Relaxed structures from a DFT study of these cases:
- C on O's site with added H near the interface of amorphous HfO2 on amorphous InGaZn4O7
- C on O's site near the interface of amorphous HfO2 on amorphous InGaZn4O7

They can include metastable forms and reference structures, such as a clean host or a free molecule. Learned potentials proposed many of the starting structures, and made any amorphous part.

A periodic cell (CGa11HHf40In11O156Zn44, charge +2, net moment 1 μB), relaxed in r2SCAN:
264
Lattice="11 0 0 0 11 0 0 0 26.5684" pbc="T T T"
O 4.38 8.623 0.116
O 10.974 7.102 0.531
O 2.988 6.442 0.599
In 1.441 2.513 0.848
O 9.708 9.46 0.836
O 6.758 8.904 0.882
Zn 0.105 10.79 1
Zn 7.327 7.052 1.084
O 1.882 9.983 1.161
O 6.168 5.495 1.303
Zn 5.925 1.76 1.385
Zn 2.833 8.346 1.377
O 1.324 4.477 1.455
O 5.202 10.95 1.468
In 7.963 10.442 1.572
Zn 4.404 5.948 1.944
Zn 3.329 0.042 1.998
O 10.828 1.529 1.995
Zn 10.159 7.87 2.157
O 7.763 1.374 2.296
O 2.579 1.78 2.449
O 5.318 3.171 2.52
Zn 5.492 9.098 2.468
O 8.865 4.048 2.602
Zn 6.872 4.257 2.665
Ga 9.265 2.288 2.759
O 8.415 7.192 2.755
O 4.158 7.766 2.814
Zn 1.457 5.133 3.213
O 7.032 9.873 3.546
O 3.437 5.365 3.598
O 0.095 6.466 3.606
Zn 0.946 1.742 3.712
In 3.694 3.126 3.727
O 3.985 10.522 3.848
O 10.239 9.127 3.877
In 9.013 5.609 4.047
Zn 5.78 0.204 4.314
O 1.668 3.448 4.372
Zn 8.181 8.579 4.402
O 9.91 1.779 4.495
Ga 3.561 7.024 4.53
O 7.066 4.711 4.586
O 2.164 8.341 4.643
Ga 0.377 7.902 4.737
Zn 10.082 10.856 4.751
O 4.944 1.98 5.074
Ga 2.758 10.049 5.075
O 1.269 0.279 5.16
Zn 6.312 3.249 5.543
O 8.159 7.075 5.633
O 4.973 7.329 5.652
Zn 1.004 4.568 5.839
O 10 4.859 5.786
Zn 6.431 6.07 5.9
Zn 9.526 2.971 6.08
O 2.306 5.943 6.244
O 8.955 10.235 6.205
O 6.121 10.765 6.284
O 10.952 7.774 6.502
Zn 5.445 8.934 6.601
Zn 4.577 1.011 6.741
Ga 1.111 1.308 6.727
O 3.592 9.892 6.734
O 7.8 2.279 6.784
O 0.394 2.966 6.925
Ga 7.736 0.375 6.966
O 5.502 4.543 6.954
In 9.419 6.41 7.225
Zn 3.75 5.235 7.369
Zn 10.343 9.437 7.413
O 2.741 1.188 7.615
Zn 1.613 7.127 7.717
O 10.934 0.336 7.792
O 7.9 5.273 8.201
O 6.35 8.113 8.212
O 5.292 1.889 8.408
In 6.729 3.466 8.433
Ga 2.682 10.37 8.361
O 1.478 8.943 8.47
Zn 0.712 4.01 8.614
O 10.99 5.831 8.671
O 7.576 0.022 8.82
O 2.677 4.093 8.751
O 3.415 6.721 8.815
O 9.607 8.255 8.907
Zn 3.474 2.396 9.093
Zn 4.551 8.206 9.209
Zn 5.681 0.347 9.519
Ga 0.136 1.018 9.506
In 7.778 9.02 9.519
O 4.158 10.098 9.547
In 6.645 6.213 9.564
O 1.74 0.169 9.918
O 10.962 2.743 9.863
O 5.414 4.574 10.168
In 0.436 9.318 10.247
Ga 10.191 6.367 10.284
Zn 8.192 1.142 10.432
O 7.619 3.006 10.399
In 3.404 5.285 10.399
O 9.95 10.934 10.487
O 5.768 7.726 10.694
O 8.359 6.37 10.863
O 3.853 1.914 10.951
O 0.276 7.527 11.215
O 6.411 0.662 11.32
Zn 5.746 2.671 11.395
Zn 8.46 4.378 11.523
O 10.384 4.912 11.542
In 3.359 10.865 11.499
Zn 0.442 3.321 11.618
O 8 9.161 11.599
O 2.239 4.329 11.885
O 3.468 6.685 12.105
O 1.596 9.803 12.168
Ga 4.975 7.695 12.344
Zn 1.912 7.899 12.328
Zn 9.395 10.305 12.259
O 8.876 1.401 12.534
Zn 2.744 2.489 12.477
Zn 6.49 10.157 12.547
Zn 8.057 7.426 12.618
O 4.617 9.493 12.586
O 0.812 2.015 13.02
Zn 10.867 5.793 13.192
O 5.603 3.218 13.316
O 8.168 4.631 13.447
O 3.626 0.838 13.496
C 8.194 1.709 13.524
O 6.2 6.911 13.473
Zn 2.734 5.317 13.565
H 7.334 1.047 13.777
Zn 0.942 10.924 13.774
Zn 6.317 4.961 13.897
O 1.387 6.913 13.876
O 9.511 7.043 13.876
O 10 10.108 14.003
O 7.177 9.332 14.208
O 2.818 3.311 14.384
Zn 10.861 8.38 14.548
Ga 8.827 3.259 14.579
Zn 3.875 10.194 14.554
O 10.527 4.473 14.693
Hf 4.527 2.341 14.756
Hf 0.821 2.743 15.009
O 1.781 9.45 15.039
O 4.292 8.393 15.14
O 3.165 5.757 15.439
O 1.284 0.877 15.51
Hf 9.095 5.913 15.632
Hf 6.191 7.852 15.564
Hf 8.501 9.94 15.637
O 9.989 2.155 15.68
O 6.997 5.922 15.671
Hf 2.366 7.589 15.783
O 4.897 0.713 15.931
O 5.006 3.772 16.127
O 7.761 0.756 16.237
O 0.397 7.299 16.213
O 8.604 7.879 16.165
O 8.186 3.906 16.25
O 10.318 9.709 16.55
O 6.678 9.458 16.749
O 1.635 3.408 16.773
Hf 1.238 10.476 17.008
Hf 3.258 4.597 17.085
O 5.255 6.901 17.213
Hf 8.871 2.14 17.419
O 2.583 8.878 17.441
Hf 6.045 0.207 17.495
Hf 6.477 4.873 17.468
O 9.667 5.933 17.589
Hf 10.255 7.921 17.773
O 2.153 0.853 18.092
O 10.434 0.908 18.118
O 2.743 6.283 18.082
Hf 0.976 2.361 18.534
O 10.168 3.394 18.484
O 4.795 4.427 18.505
Hf 4.106 7.908 18.512
O 7.544 3.38 18.598
O 4.852 9.928 18.647
O 7.769 0.701 18.747
O 8.697 8.829 18.82
O 0.252 9.553 18.801
O 7.402 6.025 18.862
O 5.24 1.6 19.112
O 2.329 3.87 19.149
Hf 9.067 4.907 19.371
O 0.482 7.139 19.41
Hf 9.496 10.649 19.596
O 5.601 7.609 19.867
Hf 4.201 3.267 20.074
Hf 1.783 5.682 20.082
Hf 7.639 7.819 20.229
Hf 4.432 10.992 20.338
O 2.955 7.602 20.375
O 0.845 2.025 20.522
Hf 7.238 2.066 20.455
Hf 1.138 8.828 20.466
O 2.492 10.334 20.462
O 9.134 1.327 20.738
O 10.899 4.756 20.661
O 9.007 6.522 20.81
O 8.502 3.799 21.009
O 5.88 3.523 21.052
O 3.537 5.008 21.119
O 10.965 10.435 21.125
O 6.272 0.413 21.196
O 3.474 1.635 21.152
O 8.471 9.608 21.205
Hf 10.275 2.801 21.558
Hf 4.752 7.497 21.721
O 4.702 9.56 21.827
Hf 1.719 0.68 21.872
O 10.936 8.047 22.096
O 6.761 8.096 22.136
O 1.427 6.043 22.207
Hf 10.186 5.953 22.418
O 5.741 5.955 22.632
O 7.442 2.28 22.713
Hf 6.54 10.138 22.747
O 10.935 1.264 22.887
Hf 6.686 4.143 22.888
Hf 9.876 9.886 22.867
O 1.805 3.326 22.96
O 1.771 9.709 22.966
Hf 3.049 4.754 23.102
O 10.341 4.002 23.199
O 8.291 5.585 23.306
O 3.528 7.308 23.314
Hf 1.498 7.728 23.517
O 4.688 3.555 23.607
O 8.287 10.904 23.554
O 2.384 1.008 23.809
O 8.828 8.316 23.802
Hf 7.121 7.113 24.087
O 5.711 0.511 24.162
Hf 0.611 2.479 24.483
O 10.923 6.695 24.456
O 5.963 8.842 24.459
Hf 7.718 1.546 24.668
O 10.861 9.631 24.694
Hf 4.102 1.944 24.809
O 2.442 5.716 24.799
O 7.326 3.705 24.901
Zn 9.239 4.141 24.936
O 9.558 2.086 24.997
Hf 1.909 10.435 25.091
O 5.619 6.124 25.24
O 2.159 8.4 25.306
Hf 3.941 7.176 25.436
O 2.488 2.911 25.627
Hf 9.852 8.095 25.647
O 3.713 0.09 25.772
O 0.045 4.064 25.758
O 8.205 6.967 25.885
O 0.81 0.911 26.009
Hf 5.568 10.166 26.043
O 5.352 2.546 26.234
Zn 5.997 4.419 26.208
O 7.312 0.313 26.268
Hf 1.134 5.643 26.397

A periodic cell (CGa11HHf40In11O156Zn44, charge +3), relaxed in r2SCAN:
264
Lattice="11 0 0 0 11 0 0 0 26.5684" pbc="T T T"
O 4.365 8.621 0.167
O 10.971 7.097 0.524
O 2.98 6.448 0.618
O 9.715 9.459 0.82
In 1.449 2.481 0.851
O 6.759 8.911 0.888
Zn 0.157 10.749 1.01
Zn 7.326 7.056 1.083
O 6.175 5.492 1.313
Zn 5.925 1.764 1.392
Zn 2.822 8.323 1.428
O 1.328 4.45 1.462
O 1.839 9.924 1.485
In 7.976 10.451 1.549
O 5.191 10.957 1.488
Zn 4.412 5.95 1.947
O 10.844 1.513 2.002
Zn 3.333 0.024 2.066
Zn 10.175 7.88 2.148
O 7.779 1.375 2.291
O 2.599 1.785 2.461
Zn 5.506 9.103 2.475
O 5.359 3.159 2.571
O 8.889 4.044 2.617
Zn 6.9 4.263 2.666
Ga 9.285 2.281 2.754
O 8.433 7.186 2.751
O 4.204 7.75 2.848
Zn 1.47 5.119 3.215
O 7.059 9.882 3.547
O 3.445 5.361 3.612
O 0.114 6.457 3.616
Zn 0.963 1.728 3.711
In 3.704 3.127 3.731
O 10.242 9.117 3.891
O 4.029 10.508 3.898
In 9.038 5.61 4.05
Zn 5.815 0.206 4.324
O 1.68 3.435 4.391
Zn 8.19 8.56 4.37
O 9.919 1.771 4.5
Ga 3.593 7.022 4.536
O 7.093 4.712 4.599
Ga 0.397 7.9 4.735
O 2.188 8.325 4.676
Zn 10.079 10.848 4.744
O 4.954 1.973 5.088
Ga 2.772 10.038 5.088
O 1.287 0.271 5.168
Zn 6.312 3.25 5.52
O 8.172 7.081 5.632
O 4.978 7.308 5.7
Zn 1.003 4.558 5.846
O 10.005 4.861 5.803
Zn 6.454 6.062 5.912
Zn 9.528 2.97 6.073
O 8.977 10.261 6.23
O 2.298 5.925 6.268
O 6.138 10.762 6.303
O 10.972 7.78 6.504
Zn 5.46 8.934 6.6
Zn 4.584 1.002 6.742
Ga 1.121 1.305 6.725
O 7.805 2.286 6.798
O 3.605 9.89 6.753
O 0.391 2.954 6.935
O 5.493 4.527 6.943
Ga 7.747 0.386 6.979
In 9.425 6.429 7.23
Zn 3.753 5.231 7.367
Zn 10.355 9.433 7.417
O 2.751 1.192 7.617
Zn 1.621 7.13 7.712
O 10.973 0.317 7.804
O 7.872 5.294 8.177
O 6.358 8.131 8.227
O 5.299 1.887 8.409
In 6.714 3.479 8.425
Ga 2.693 10.379 8.366
O 1.497 8.94 8.489
Zn 0.708 4.004 8.621
O 10.986 5.822 8.671
O 7.589 0.028 8.835
O 2.674 4.091 8.757
O 3.43 6.722 8.814
O 9.575 8.205 8.858
Zn 3.48 2.399 9.094
Zn 4.552 8.211 9.219
Zn 5.686 0.355 9.525
Ga 0.151 1.012 9.509
In 7.795 9.024 9.516
In 6.65 6.227 9.565
O 4.171 10.102 9.551
O 1.766 0.185 9.929
O 10.946 2.733 9.865
O 5.416 4.588 10.134
Ga 10.191 6.377 10.278
In 0.497 9.333 10.274
Zn 8.194 1.148 10.436
O 7.61 3.012 10.379
In 3.405 5.29 10.395
O 9.977 10.893 10.469
O 5.767 7.719 10.698
O 3.874 1.918 10.946
O 8.36 6.373 10.854
O 0.271 7.54 11.208
O 6.42 0.66 11.323
Zn 5.756 2.664 11.402
Zn 8.462 4.378 11.512
O 10.387 4.916 11.527
In 3.385 10.87 11.511
Zn 0.439 3.323 11.62
O 8.004 9.16 11.584
O 2.247 4.323 11.868
O 3.467 6.686 12.091
O 1.623 9.793 12.164
Zn 9.402 10.295 12.245
Ga 4.973 7.692 12.351
Zn 1.908 7.891 12.358
O 8.915 1.45 12.458
Zn 2.75 2.486 12.47
Zn 8.052 7.425 12.626
O 4.631 9.491 12.577
Zn 6.498 10.157 12.551
O 0.821 2.01 13.006
Zn 10.859 5.791 13.188
O 5.608 3.215 13.309
O 8.164 4.63 13.424
O 3.629 0.831 13.485
C 8.257 1.722 13.476
O 6.201 6.907 13.47
Zn 2.734 5.306 13.562
H 7.419 1.036 13.74
Zn 0.948 10.914 13.776
Zn 6.323 4.955 13.913
O 1.391 6.874 13.873
O 9.517 7.052 13.868
O 9.996 10.13 13.988
O 7.183 9.329 14.191
O 2.822 3.31 14.37
Ga 8.852 3.267 14.564
Zn 10.848 8.395 14.57
Zn 3.894 10.204 14.575
O 10.525 4.464 14.675
Hf 4.531 2.344 14.754
Hf 0.828 2.733 15.003
O 1.746 9.421 15.028
O 4.283 8.393 15.131
O 3.183 5.755 15.43
O 1.306 0.869 15.496
Hf 9.099 5.918 15.634
Hf 6.186 7.848 15.566
Hf 8.49 9.947 15.63
O 9.999 2.146 15.675
O 6.996 5.918 15.667
Hf 2.353 7.572 15.792
O 4.885 0.701 15.913
O 5.008 3.766 16.124
O 8.59 7.88 16.15
O 7.75 0.766 16.222
O 8.194 3.905 16.231
O 0.376 7.272 16.203
O 10.313 9.7 16.532
O 6.673 9.468 16.732
O 1.634 3.412 16.759
Hf 1.23 10.479 17.009
Hf 3.255 4.603 17.08
O 5.258 6.913 17.211
Hf 8.868 2.144 17.407
O 2.575 8.889 17.43
Hf 6.041 0.215 17.487
Hf 6.476 4.874 17.468
O 9.649 5.935 17.59
Hf 10.246 7.92 17.771
O 2.73 6.302 18.044
O 2.145 0.863 18.083
O 10.431 0.909 18.105
Hf 0.967 2.372 18.522
O 10.158 3.399 18.477
O 4.787 4.439 18.5
Hf 4.098 7.916 18.506
O 7.535 3.382 18.586
O 4.848 9.932 18.631
O 7.764 0.701 18.736
O 8.682 8.82 18.801
O 0.241 9.551 18.793
O 7.39 6.025 18.865
O 5.241 1.605 19.103
O 2.318 3.887 19.14
Hf 9.056 4.909 19.375
O 0.47 7.139 19.406
Hf 9.486 10.646 19.581
O 5.59 7.62 19.868
Hf 4.193 3.281 20.071
Hf 1.764 5.685 20.087
Hf 7.628 7.825 20.23
Hf 4.42 -0.001 20.318
O 2.944 7.6 20.364
O 2.481 10.34 20.427
O 0.829 2.04 20.511
Hf 7.228 2.062 20.45
Hf 1.131 8.83 20.463
O 9.12 1.315 20.738
O 10.882 4.761 20.665
O 8.982 6.518 20.826
O 8.491 3.787 20.997
O 3.457 1.644 21.119
O 5.867 3.516 21.06
O 3.527 5.016 21.12
O 10.957 10.439 21.114
O 6.255 0.409 21.197
O 8.485 9.586 21.176
Hf 10.256 2.798 21.555
Hf 4.735 7.499 21.717
Hf 1.706 0.689 21.833
O 4.662 9.566 21.823
O 10.927 8.046 22.09
O 6.735 8.121 22.147
O 1.412 6.047 22.206
Hf 10.166 5.951 22.427
O 5.737 5.958 22.627
O 7.436 2.278 22.715
Hf 9.837 9.868 22.835
Hf 6.462 10.155 22.774
O 10.938 1.271 22.883
Hf 6.657 4.131 22.905
O 1.78 9.705 22.92
O 1.792 3.362 22.975
Hf 3.045 4.781 23.111
O 10.323 3.996 23.199
O 8.271 5.565 23.333
O 3.51 7.288 23.308
Hf 1.479 7.725 23.518
O 8.247 10.878 23.546
O 4.672 3.559 23.623
O 2.409 1.03 23.754
O 8.816 8.294 23.789
Hf 7.098 7.114 24.081
O 5.671 0.521 24.181
Hf 0.596 2.501 24.476
O 10.912 6.691 24.452
O 5.904 8.834 24.482
O 10.865 9.603 24.647
Hf 7.727 1.534 24.662
Hf 4.085 1.951 24.827
O 2.429 5.735 24.818
O 7.299 3.676 24.917
Zn 9.21 4.147 24.933
O 9.556 2.077 24.997
Hf 1.891 10.454 24.971
O 5.599 6.123 25.243
O 2.181 8.447 25.288
Hf 3.931 7.198 25.448
O 2.45 2.911 25.623
Hf 9.843 8.088 25.635
O 3.661 0.079 25.782
O 0.014 4.071 25.759
O 8.19 6.976 25.882
O 0.822 0.871 26.003
Hf 5.528 10.169 26.07
Zn 5.976 4.421 26.212
O 7.278 0.325 26.27
O 5.289 2.568 26.278
Hf 1.126 5.624 26.412

A periodic cell (CGa11HHf40In11O156Zn44, charge +4, net moment 1 μB), relaxed in r2SCAN:
264
Lattice="11 0 0 0 11 0 0 0 26.5684" pbc="T T T"
O 4.413 8.615 0.171
O 10.991 7.13 0.539
O 3.001 6.458 0.64
O 9.734 9.501 0.84
In 1.476 2.536 0.867
O 6.773 8.967 0.944
Zn 0.144 10.812 1.035
Zn 7.348 7.115 1.108
O 1.915 9.998 1.203
O 6.189 5.55 1.287
Zn 2.861 8.359 1.435
Zn 5.918 1.813 1.496
O 1.311 4.491 1.493
O 5.2 10.996 1.535
In 8.002 10.497 1.596
O 10.874 1.561 2.004
Zn 4.436 5.963 1.961
Zn 3.325 0.058 2.097
O 7.822 1.446 2.24
Zn 10.172 7.915 2.16
O 2.638 1.843 2.47
Zn 5.529 9.133 2.525
O 8.938 4.133 2.571
Zn 6.969 4.37 2.628
Ga 9.311 2.369 2.718
O 5.443 3.232 2.683
O 8.429 7.25 2.763
O 4.236 7.775 2.854
Zn 1.47 5.149 3.256
O 3.457 5.381 3.577
O 0.102 6.492 3.617
O 7.031 9.954 3.583
Zn 0.982 1.815 3.711
In 3.724 3.179 3.772
O 10.246 9.162 3.876
O 3.955 10.503 3.944
In 9.083 5.676 4.056
Zn 5.728 0.159 4.408
Zn 8.196 8.659 4.402
O 9.927 1.869 4.461
O 1.707 3.484 4.45
Ga 3.55 7.048 4.508
O 2.149 8.373 4.485
O 7.162 4.816 4.57
Zn 10.091 10.942 4.628
Ga 0.384 7.932 4.738
O 4.987 1.943 5.049
O 1.249 0.277 5.07
Ga 2.71 10.02 5.14
Zn 6.363 3.261 5.276
O 8.246 7.176 5.635
O 10.016 4.909 5.838
O 4.928 7.243 5.797
Zn 1.005 4.614 5.913
Zn 9.479 3.019 6.04
Zn 6.569 6.09 5.962
O 8.823 10.401 6.008
O 2.262 6.107 6.064
O 5.909 10.719 6.438
O 0.05 7.916 6.548
Ga 1.149 1.278 6.639
O 5.275 4.405 6.64
O 7.683 2.36 6.682
Zn 4.625 1.258 6.809
Ga 7.59 0.456 6.856
O 0.36 2.895 6.91
Zn 5.254 8.876 6.865
O 3.22 9.444 6.875
Zn 3.935 5.676 6.97
Zn 10.071 9.528 7.205
In 9.409 6.479 7.276
Zn 1.902 7.646 7.426
O 2.805 1.082 7.451
O 0.119 0.154 7.707
O 7.521 5.485 7.933
In 6.392 3.654 8.239
O 3.428 6.767 8.513
Ga 2.643 10.412 8.49
O 5.17 1.971 8.587
O 9.267 8.342 8.587
O 7.647 0.201 8.687
Zn 0.421 3.742 8.673
O 10.606 5.482 8.717
O 6.108 8.236 8.662
O 1.552 8.958 8.936
Zn 3.244 2.239 9.3
O 2.241 3.862 9.258
Ga 0.257 0.796 9.429
Zn 4.269 8.25 9.504
Zn 5.744 0.488 9.675
In 6.762 6.366 9.68
O 4.168 10.206 9.669
O 10.359 2.386 9.799
In 7.66 9.283 9.755
O 1.995 0.673 9.896
Zn 8.575 1.323 9.967
O 5.383 4.746 9.978
In 10.81 8.746 10.048
In 3.196 5.462 10.133
O 10.073 10.795 10.366
Ga 10.308 5.767 10.481
O 7.578 2.83 10.861
O 8.493 5.932 10.878
O 0.525 7.035 11.016
O 6.91 10.847 11.117
O 3.941 1.953 11.2
O 3.609 7.343 11.197
O 9.025 8.714 11.322
O 6.532 7.632 11.378
H 7.12 2.273 11.514
Zn 5.078 3.561 11.53
In 3.374 10.917 11.628
Zn 10.723 2.565 11.697
O 10.522 4.471 11.823
Zn 8.387 4.307 11.926
O 3.272 4.59 12.05
Zn 1.941 7.964 12.077
O 1.655 9.873 12.238
Zn 9.502 10.349 12.191
Zn 2.574 2.767 12.406
Ga 5.007 7.636 12.384
Zn 8.273 7.387 12.513
O 9.077 1.285 12.6
O 4.653 9.43 12.76
Zn 6.543 10.012 12.775
O 0.891 1.953 13.028
O 5.707 3.149 13.322
Zn 0.2 5.595 13.287
O 3.748 0.708 13.727
C 8.412 1.447 13.682
Zn 3.253 5.492 13.734
O 1.657 6.907 13.709
O 8.095 4.627 13.785
O 9.706 6.836 13.781
Zn 0.977 10.858 13.808
O 5.191 6.544 13.858
O 10.125 9.883 13.932
O 7.301 8.652 13.99
O 7.78 0.453 14.187
Zn 6.15 4.834 14.309
Zn 0.082 8.199 14.314
O 2.809 3.251 14.4
Zn 3.662 9.971 14.503
Hf 4.565 2.296 14.703
Ga 8.778 3.124 14.697
O 10.575 4.339 14.774
Hf 0.886 2.709 15.078
O 1.744 9.373 15.162
Hf 8.633 9.688 15.396
O 1.249 0.815 15.521
Hf 9.142 5.841 15.542
O 3.02 5.739 15.599
Hf 6.09 7.794 15.605
O 4.218 8.479 15.559
O 9.946 2.039 15.776
O 7.069 5.959 15.767
O 5.056 3.997 16.003
Hf 2.312 7.557 16.003
O 0.332 7.215 16.129
O 8.713 7.817 16.078
O 5.307 1.167 16.159
O 8.156 3.791 16.35
O 6.757 9.662 16.397
O 10.22 9.752 16.596
O 1.72 3.329 16.818
Hf 3.334 4.548 17.146
Hf 1.184 10.494 17.081
O 5.359 6.872 17.34
Hf 6.041 0.173 17.607
Hf 9.072 2.269 17.602
Hf 6.572 4.886 17.554
O 9.598 5.88 17.577
Hf 10.207 7.867 17.727
O 2.438 8.829 17.651
O 2.308 0.805 18.08
O 10.652 0.91 18.134
O 2.814 6.267 18.125
O 7.955 0.592 18.186
O 4.893 4.304 18.516
Hf 1.14 2.298 18.598
O 10.334 3.433 18.591
Hf 4.118 7.894 18.571
O 4.852 9.912 18.645
O 7.66 3.394 18.73
O 8.628 8.741 18.752
O 0.176 9.491 18.802
O 7.435 6.019 19.011
O 5.406 1.578 19.23
O 2.415 3.883 19.19
O 0.491 7.084 19.385
Hf 9.151 4.961 19.479
Hf 9.517 10.569 19.525
O 5.617 7.671 19.92
Hf 1.801 5.679 20.139
Hf 4.244 3.299 20.166
Hf 7.676 7.805 20.287
O 2.977 7.584 20.428
Hf 1.165 8.819 20.429
Hf 4.473 10.984 20.385
O 9.143 1.367 20.484
O 2.532 10.324 20.467
O 0.939 2.019 20.566
Hf 7.243 2.135 20.595
O 10.961 4.762 20.733
O 9.046 6.525 20.936
O 5.917 3.594 21.142
O 8.591 3.805 21.067
O 8.658 9.544 21.106
O 0.029 10.455 21.093
O 6.401 0.323 21.167
O 3.549 1.619 21.187
O 3.58 5.005 21.183
Hf 10.333 2.788 21.549
Hf 4.793 7.524 21.774
Hf 1.757 0.652 21.92
O 4.671 9.602 21.904
O 0.042 8.059 22.083
O 6.791 8.209 22.181
O 1.466 6.027 22.268
Hf 10.221 5.947 22.536
O 5.881 6.01 22.6
O 7.464 2.298 22.718
Hf 9.929 9.869 22.828
O 10.933 1.242 22.875
O 1.809 3.3 22.945
Hf 6.45 10.2 22.867
Hf 6.65 4.163 23.031
O 1.823 9.739 23.01
O 10.377 3.966 23.213
Hf 3.013 4.745 23.159
O 3.584 7.294 23.356
O 8.335 5.523 23.489
Hf 1.561 7.749 23.536
O 8.293 10.867 23.504
O 4.695 3.591 23.676
O 8.931 8.254 23.744
O 2.393 1.033 23.857
Hf 7.173 7.163 24.096
O 5.71 0.583 24.209
Hf 0.616 2.483 24.498
O 10.977 6.711 24.474
O 5.986 8.872 24.533
Hf 7.79 1.504 24.687
O 10.887 9.657 24.689
O 2.466 5.729 24.848
Hf 4.098 1.977 24.902
O 9.602 2.068 25.014
O 7.308 3.6 24.985
Zn 9.232 4.141 24.958
Hf 1.929 10.449 25.13
O 5.656 6.104 25.201
O 2.21 8.416 25.328
Hf 3.976 7.168 25.486
O 2.465 2.973 25.624
Hf 9.899 8.133 25.658
O 3.729 0.113 25.818
O 0.038 4.085 25.766
O 8.206 7.095 25.908
O 0.84 0.93 26.042
Hf 5.569 10.184 26.14
Zn 5.987 4.423 26.247
O 7.335 0.314 26.268
O 5.24 2.606 26.382
Hf 1.14 5.649 26.434
